Calculated properties

| crystal | space group | system | theory | remark | result | observed |
|---|---|---|---|---|---|---|
| orthorhombic Zr2ScKO6 | Amm2 | fixed KScRu2O6 cell | DFT (PBE) | - | average distance from each atom to its closest neighbor 2.016 Å; Zr-site bond length averaged over the 6 nearest neighbours 2.008 Å | - |
| NaCl-type GaN | - | -4.5% (001) biaxial strain | DFT (PBE) | - | ρ_calc 7.427 g/cm^3; average distance from each atom to its closest neighbor 2.041 Å; shortest center-to-vertex distance in the Ga coordination polyhedron 2.041 Å; d_max from Ga to its first coordination shell 2.248 Å; strain perpendicular to the (001) plane 5.212 % | unstrained GaN (hexagonal, P63mc): density = 6.07 g/cm³ |
| BiSbSeTe2 | - | two-dimensional crystal, uniaxial strain ε_yy = +0.8%, y in-plane and ⊥ shortest lattice vector | MACE-MPA-0 (machine-learned potential) | without LO-TO splitting | highest Γ-point phonon frequency 191 cm⁻¹ | - |
| hexagonal GaAgSSe | P-6m2 | fixed InGaSSe cell | PBE+D3(BJ) | - | average distance from each atom to its closest neighbor 2.414 Å; Ag-site bond length averaged over the 4 nearest neighbours 2.501 Å | - |